* amorphous InGaZnO_x (In/Ga/Zn molar ratio 1/1/2), In atom (bonded to 5 O; 3.81 Å from the defect) at an O vacancy (charge +2; the missing O was bonded to 1 Ga and 3 Zn; nearest metals Zn at 2.1 Å, Zn at 2.3 Å, Ga at 2.9 Å, Zn at 2.9 Å and Zn at 3.4 Å): r²SCAN (remark: such values missed their lab check, which had only other elements; a learned potential made the glass) ¹¹⁵In C_Q 197 MHz, asymmetry parameter η of the electric field gradient tensor 0.78
* amorphous In-Ga-O with In:Ga = 2:1, In atom (neighbours O at 2.12, 2.14, 2.15, 2.20, 2.21 and 2.22 Å; nearest metal Ga at 3.15 Å; 2.69 Å from the defect) at interstitial H (charge +1; as a hydroxyl; nearest metals In at 2.5 Å, In at 2.7 Å, Ga at 2.7 Å, In at 2.7 Å and In at 2.9 Å): HSE06 on r²SCAN geometries (remark: such values missed their lab check, which had only other elements; a learned potential made the glass; the sign means little, as η is near 1) ¹¹⁵In C_Q -149 MHz, asymmetry parameter η of the electric field gradient tensor 0.98
* amorphous InGaZnO_x (In/Ga/Zn molar ratio 3/2/1), In atom (bonded to 6 O; 3.40 Å from the defect) (the lower in coupling of 2 such) at an O vacancy holding one H (charge +1; as H on metal; the missing O was bonded to 2 In and 1 Ga; nearest metals In at 1.9 Å, In at 2.1 Å, Ga at 2.7 Å, Ga at 3.1 Å and Ga at 3.4 Å): r²SCAN (remark: such values missed their lab check, which had only other elements; a learned potential made the glass) ¹¹⁵In C_Q -281 MHz, asymmetry parameter η of the electric field gradient tensor 0.74
* amorphous InGaZnO_x (In/Ga/Zn molar ratio 1/3/6), In atom (bonded to 5 O at 2.05 to 2.24 Å), defect-free quenched configuration #6: LAK on r²SCAN geometries (remark: such values missed their lab check, which had only other elements; a learned potential made the glass) ¹¹⁵In C_Q -150 MHz
* amorphous In-Zn-O with In:Zn = 2:1, In atom (neighbours O at 2.06, 2.07, 2.14, 2.19 and 2.23 Å; nearest metal Zn at 3.04 Å; 2.48 Å from the defect) at an O vacancy (charge +2; the missing O was bonded to 3 In; nearest metals In at 2.0 Å, In at 2.5 Å, In at 3.4 Å, In at 3.5 Å and In at 3.7 Å): HSE06 on r²SCAN geometries (remark: such values missed their lab check, which had only other elements; a learned potential made the glass) ¹¹⁵In C_Q 235 MHz, asymmetry parameter η of the electric field gradient tensor 0.82
* amorphous In-Ga-O with In:Ga = 1:1, In atom (bonded to 7 O; to 6 O without the defect; 3.84 Å from the defect) at an O vacancy (charge +2; the missing O was bonded to 3 In and 1 Ga; nearest metals In at 2.0 Å, In at 2.1 Å, Ga at 2.3 Å, In at 2.5 Å and Ga at 3.3 Å): LAK on r²SCAN geometries (remark: such values missed their lab check, which had only other elements; a learned potential made the glass) ¹¹⁵In C_Q -188 MHz
* InGaZnO$_4$ in the amorphous phase, In atom (bonded to 5 O; 3.54 Å from the defect) at an O vacancy (charge +2; the missing O was bonded to 1 In, 1 Ga and 2 Zn; nearest metals Zn at 1.9 Å, Ga at 2.0 Å, Zn at 2.4 Å, In at 2.5 Å and Ga at 3.2 Å): HSE06 on r²SCAN geometries (remark: such values missed their lab check, which had only other elements; a learned potential made the glass) ¹¹⁵In C_Q -191 MHz
* amorphous In-Ga-O with In:Ga = 1:2, In atom (bonded to 5 O at 2.04 to 2.34 Å), defect-free quenched configuration #7: r²SCAN with semicore states (remark: such values missed their lab check, which had only other elements; a learned potential made the glass) ¹¹⁵In C_Q -316 MHz
* amorphous In-Zn-O with In:Zn = 5:1, In atom (neighbours O at 2.07, 2.13, 2.18 and 2.19 Å; H at 1.86 Å; nearest metal In at 3.18 Å; 1.86 Å from the defect) at an O vacancy holding two H (charge +2; as one H on metal and a hydroxyl; the missing O was bonded to 3 In; nearest metals In at 2.0 Å, In at 2.1 Å, In at 2.3 Å, Zn at 3.4 Å and In at 3.6 Å): HSE06 on r²SCAN geometries (remark: such values missed their lab check, which had only other elements; a learned potential made the glass) ¹¹⁵In C_Q 140 MHz, asymmetry parameter η of the electric field gradient tensor 0.49
* amorphous In-Ga-O with In:Ga = 1:5, In atom (bonded to 6 O; 3.63 Å from the defect) at interstitial H (charge -1; as H on metal; nearest metals Ga at 1.6 Å, Ga at 2.3 Å, Ga at 2.4 Å, Ga at 2.8 Å and Ga at 3.0 Å): HSE06 on r²SCAN geometries (remark: such values missed their lab check, which had only other elements; a learned potential made the glass; usually not the lowest form at this charge; the sign means little, as η is near 1) ¹¹⁵In C_Q 166 MHz
* amorphous In-Ga-Zn oxide (In:Ga:Zn = 2:1:3), In atom (with a share of the trapped electrons; neighbours O at 2.16, 2.18, 2.23 and 2.39 Å; nearest metal Zn at 2.67 Å; 2.56 Å from the defect) at an O vacancy holding one H (charge -1; as H on metal; the missing O was bonded to 3 In; nearest metals In at 2.1 Å, In at 2.6 Å, In at 2.6 Å, Ga at 2.6 Å and Ga at 3.1 Å): HSE06 on r²SCAN geometries (remark: such values missed their lab check, which had only other elements; a learned potential made the glass; the structure isn't a minimum in HSE06; it may ionize in a larger cell; metals trap two of the electrons, and in HSE06 such forms are almost never as stable as charge +1) ¹¹⁵In C_Q -335 MHz, asymmetry parameter η of the electric field gradient tensor 0.35
* amorphous In-Ga-Zn oxide (In:Ga:Zn = 5:1:3), In atom (bonded to 5 O; 2.93 Å from the defect) at interstitial H (charge +1; as a hydroxyl; nearest metals In at 2.6 Å, In at 2.6 Å, In at 2.7 Å, In at 2.7 Å and In at 2.8 Å): HSE06 on r²SCAN geometries (remark: such values missed their lab check, which had only other elements; a learned potential made the glass) ¹¹⁵In C_Q 296 MHz
* amorphous InGaZnO_x (In/Ga/Zn molar ratio 10/1/1), In atom (bonded to 5 O; 2.49 Å from the defect) at an O vacancy holding two H (charge 0; as two H on metals; the missing O was bonded to 3 In and 1 Ga; nearest metals Ga at 1.8 Å, In at 2.3 Å, In at 2.4 Å, In at 2.5 Å and In at 3.6 Å): HSE06 on r²SCAN geometries (remark: such values missed their lab check, which had only other elements; a learned potential made the glass; includes a lasting rearrangement of the glass) ¹¹⁵In C_Q 158 MHz
* amorphous In-Ga-Zn oxide (In:Ga:Zn = 3:1:1), In atom (bonded to 5 O at 2.09 to 2.17 Å) (the higher in coupling of 2 such), defect-free, quenched sample 8: r²SCAN with semicore states (remark: such values missed their lab check, which had only other elements; a learned potential made the glass) ¹¹⁵In C_Q 264 MHz
* amorphous InGaZnO_x (In/Ga/Zn molar ratio 2/1/2), In atom (bonded to 4 O and 1 H; to 5 O without the defect; 1.89 Å from the defect) at interstitial H (charge -1; as H on metal; nearest metals Zn at 1.6 Å, In at 1.9 Å, Ga at 3.4 Å, Zn at 3.5 Å and Zn at 3.5 Å): HSE06 on r²SCAN geometries (remark: such values missed their lab check, which had only other elements; a learned potential made the glass; usually not the lowest form at this charge) ¹¹⁵In C_Q -223 MHz
* amorphous InGaZnO_x (In/Ga/Zn molar ratio 4/1/1), In atom (bonded to 4 O and 1 H; to 5 O without the defect; 1.83 Å from the defect) at an O vacancy with one H 2.9 Å away (charge -1; as H on metal; the missing O was bonded to 3 In and 1 Zn; the metals nearest to the vacant site are In at 1.9 Å, In at 2.1 Å, Zn at 2.2 Å, In at 2.2 Å and In at 3.6 Å): r²SCAN (remark: such values missed their lab check, which had only other elements; a learned potential made the glass; it may ionize in a larger cell; metals trap two of the electrons, and in HSE06 such forms are almost never as stable as charge +1) ¹¹⁵In C_Q -316 MHz, asymmetry parameter η of the electric field gradient tensor 0.48
* In$_2$O$_3$ in the amorphous phase, In atom (bonded to 5 O; to 6 O without the defect; 2.72 Å from the defect) at an O vacancy (charge +2; the missing O was bonded to 4 In; nearest metals In at 2.3 Å, In at 2.5 Å, In at 2.5 Å, In at 2.7 Å and In at 3.7 Å): LAK on r²SCAN geometries (remark: such values missed their lab check, which had only other elements; a learned potential made the glass; the sign means little, as η is near 1) ¹¹⁵In C_Q -246 MHz
* amorphous In-Ga-O with In:Ga = 3:1, In atom (bonded to 6 O; 2.76 Å from the defect) at an O vacancy (charge +2; the missing O was bonded to 4 In; nearest metals In at 2.5 Å, In at 2.6 Å, In at 2.7 Å, In at 2.8 Å and Ga at 2.9 Å): HSE06 on r²SCAN geometries (remark: such values missed their lab check, which had only other elements; a learned potential made the glass; the sign means little, as η is near 1) ¹¹⁵In C_Q 285 MHz
* amorphous In-Zn-O with In:Zn = 1:3, In atom (bonded to 5 O at 2.08 to 2.24 Å), defect-free quenched configuration #5: r²SCAN with semicore states (remark: such values missed their lab check, which had only other elements; a learned potential made the glass; the sign means little, as η is near 1) ¹¹⁵In C_Q -138 MHz
* amorphous InGaZnO_x (In/Ga/Zn molar ratio 1/1/4), In atom (bonded to 5 O at 2.08 to 2.22 Å), defect-free quenched configuration #5: LAK on r²SCAN geometries (remark: such values missed their lab check, which had only other elements; a learned potential made the glass) ¹¹⁵In C_Q -204 MHz
* amorphous InGaZnO_x (In/Ga/Zn molar ratio 1/4/1), In atom (bonded to 5 O; 3.87 Å from the defect) at interstitial H (charge +1; as a hydroxyl; nearest metals Ga at 2.4 Å, Zn at 2.5 Å, Ga at 3.1 Å, Ga at 3.2 Å and Ga at 3.3 Å): r²SCAN (remark: such values missed their lab check, which had only other elements; a learned potential made the glass; includes a lasting rearrangement of the glass) ¹¹⁵In C_Q 252 MHz, asymmetry parameter η of the electric field gradient tensor 0.36
* amorphous InGaZnO_x (In/Ga/Zn molar ratio 2/1/1), In atom (bonded to 6 O; 3.91 Å from the defect) at an O vacancy holding one H (charge -1; as H on metal; the missing O was bonded to 1 In, 1 Ga and 1 Zn; nearest metals Ga at 1.5 Å, In at 1.8 Å, Zn at 2.1 Å, In at 3.6 Å and In at 3.6 Å): HSE06 on r²SCAN geometries (remark: such values missed their lab check, which had only other elements; a learned potential made the glass; it may ionize in a larger cell; metals trap two of the electrons, and in HSE06 such forms are almost never as stable as charge +1) ¹¹⁵In C_Q -111 MHz
* amorphous In-Zn-O with In:Zn = 1:1, In atom (bonded to 4 O; 3.82 Å from the defect) at an O vacancy holding one H (charge +1; as H on metal; the missing O was bonded to 3 In and 1 Zn; nearest metals Zn at 1.8 Å, In at 2.2 Å, In at 2.3 Å, In at 2.8 Å and In at 2.9 Å): HSE06 on r²SCAN geometries (remark: such values missed their lab check, which had only other elements; a learned potential made the glass) ¹¹⁵In C_Q 290 MHz